Calculated properties

At the EAM (force field) level, the (100) surface of CoPtCu [I4mm] (4.0 Å film) shows a surface energy of 2.6 J/m^2.

At the PBEsol level, the (100) SrGeV2O8 surface [C2/m, No. 12] (8.4 Å slab) shows a surface energy of 1.8 J/m^2.

At the r²SCAN level, the (11-20) surface of CaBe2P2 [P-3m1] (9.3 Å film) shows a surface energy of 0.8 J/m^2.

According to PBEsol, the (0001) In2Cu3 surface [P-3m1, No. 164] (21.5 Å slab) has a surface energy of 1.1 J/m^2.

According to HISS, the (001) Pt5RhTa6 surface [Immm, No. 71] (5.9 Å slab) (remark: doubtful: it includes the strain energy of another functional's geometry) has a surface energy of 3.0 J/m^2.

According to vdW-DF-C09, the (001) Ta2Ti3C4 surface [C2/m, No. 12] (6.5 Å slab) (remark: doubtful: it includes the strain energy of another functional's geometry) has a surface energy of 3.2 J/m^2.

According to LDA, the (100) Ni2UP2 surface [I4/mmm, No. 139] (3.7 Å slab) has a surface energy of 2.1 J/m^2.

According to PET-OMat-S (machine-learned potential), the (110) AuUCsTe3 surface [Cmcm, No. 63] (8.4 Å slab) has a surface energy of 0.3 J/m^2.

At the HSE06 level, the (110) surface of MgTa4Rh5 [P4/mmm] (8.2 Å film) (remark: doubtful: it includes the strain energy of another functional's geometry) shows a surface energy of 2.4 J/m^2.

According to r²SCAN, the (001) Au3Yb surface [Pmmn, No. 59] (15.6 Å slab) has a surface energy of 1.0 J/m^2.

At the vdW-DF3-opt2 level, the (110) PtMo4Ta5 surface [P4/mmm, No. 123] (6.8 Å slab) (remark: doubtful: it includes the strain energy of another functional's geometry) shows a surface energy of 2.9 J/m^2.

At the r²SCAN level, the (001) In3Au4Pd2 surface [C2/c, No. 15] (7.6 Å slab) shows a surface energy of 0.8 J/m^2.

According to PBEsol, the (010) surface of Y2Ni3B6 [Cmmm] (4.3 Å film) has a surface energy of 3.0 J/m^2.

According to r²SCAN, the (001) surface of Y3Pt [Pnma] (9.7 Å film) has a surface energy of 1.2 J/m^2.

At the PBEsol level, the (010) surface of Co4Ni [Immm] (3.5 Å film) shows a surface energy of 2.9 J/m^2.

According to r²SCAN, the (11-20) Sn2AsTe surface [R-3m, No. 166] (6.3 Å slab) has a surface energy of 0.4 J/m^2.